- substitutional Al on the Hf site in an a-HfO2/a-SiO2 stack between TiN(001) electrodes with an excess of 1.7 O per nm², 5.8 Å from the electrode's outer plane at interface 1 (with the amorphous HfO2), in the amorphous HfO2, at a site bonded to 7 O, 8.6×10¹³ per cm²: HSE06 (remark: one site in one model; the charge is unsure) charge state at the electrode Fermi level -1 e